We ran r2SCAN meta-GGA on rhombohedral AuNiO2 (gold nickel oxide) in R-3m and found that its length of lattice vector a is 2.955 Å, its lattice constant c is 18.08 Å, its theoretical density is 10.48 g/cm3, its average nearest-neighbour interatomic distance is 1.984 Å and its mean interatomic distance between nickel and its 6 nearest neighbouring atoms is 1.968 Å.